Simulation summary

the gas-phase silylation HfCl4 + SiH2Cl2 → Hf(SiHCl2)Cl3 + HCl | ωB97X-D3(BJ) | change in entropy from reactants to products at 298 K and 1 bar 1.3 J/(mol K) | ZPE contribution to the enthalpy of reaction -6.8 kJ/mol
aluminium nitride (AlN) in P63mc, ordered alloy with Sn substituting for 1 of 8 Al atoms, hexagonal wurtzite, P3m1-symmetric Al7SnN8 cell with no net charge, shear deformation in the (10-10)[-12-10] system, otherwise stress-free | r2SCAN meta-GGA (remark: run without spin, though a magnetic state lies lower at the highest stress) | true (Cauchy) shear stress when sheared by 1.4% 0.62 GPa | true (Cauchy) shear stress when sheared by 2.4% 1.67 GPa | true (Cauchy) shear stress when sheared by 3.5% 2.76 GPa | true (Cauchy) shear stress when sheared by 7% 6.44 GPa | true (Cauchy) shear stress when sheared by 10.5% 9.93 GPa | true (Cauchy) shear stress when sheared by 14% 13.0 GPa
aqueous cleavage of the Si-H bond of Si(OSiH3)3-H (a cluster model of silicon's native oxide) by HF with HCl, +3 explicit H2O, [preassociated etchant] = 1 M, direct path, no adduct, not the lowest found | ωB97M-V/C-PCM//B3LYP-D4 (remark: this method missed its lab check) | effective activation Gibbs energy at 25 °C (maximum rise above the lowest preceding minimum, reactants included) 110.9 kJ/mol
wurtzite GaN co-doped with Li (8.33% of cation sites) and P (8.33% of cation sites), fully relaxed Ga40Li4P4N48 supercell, one special quasi-random structure | DFT-LDA (remark: the same calculation in HSE06 missed its lab check) | calculated band gap (counting any defect levels) 0.9 eV
TiO2:Sc (rutile, 2 Sc_Ti + 1 V_O in 12 f.u.), most stable configuration found, fully relaxed, Pm symmetry, ideal rutile axes, a ≤ b | DFT-LDA (remark: the same calculation in r2SCAN+rVV10 missed its lab check; the rutile cell can't hold a distortion that may lower it; the cell is polar, so this may be a frozen ferroelectric's response; undoped rutile TiO2 comes out much too soft) | a-axis soft-mode frequency 67 1/cm | soft-mode wavenumber along b 67 1/cm | soft-mode frequency ωs in the c direction 67 1/cm | soft-mode fraction of the ionic dielectric constant along a 0.18 | soft-mode fraction of the ionic dielectric constant along b 0.18 | fraction of the c-axis ionic permittivity due to the soft mode 0.10
bare Cu2O(111), ordered monolayer of the carboxylic acid C13H10O2 (R-COOH → RCOO* + H*, R = biphenyl-4-yl, H* on a surface anion), 4.84 molecules per nm², 3 per cell | optB88-vdW on rev-vdW-DF2 geometries (remark: not checked against measurements; a non-stoichiometric surface may be more stable; not every molecule is bonded to the surface; protons moved, so the layer isn't quite the equation's product; includes a rearrangement of the surface) | reaction energy per molecule relative to the uncoated surface and gas-phase molecules (negative = favorable) -2.29 eV
noncrystalline TiO2 having OH at an areal density of 4.1 per nm², plus the surface species produced by O-H* + Ru(PhEt)(Et-chd) → O-Ru(PhEt)(Et-chd·H)*, reaction Ru(PhEt)(Et-chd·H)* + H2 → Ru(Et-chd·H)(H2)* + PhEt (with the co-reactant's H-H bond parted), cell footprint 1.46 nm² | HSE06-D3(BJ)//r2SCAN+rVV10 (remark: not checked against measurements; a lower path may exist; from a constrained structure, not a true saddle; one patch of a glass that a learned potential made; the precursor's own reaction is doubtful) | Ea from the adsorbed state 0.39 eV | apparent activation energy relative to the separated reactants 0.26 eV
gaseous LaI3, name: lanthanum triiodide | ωB97M-V without VV10//ωB97X-D3(BJ) (remark: not checked against measurements) | mean static electronic polarisability 23.4 Å^3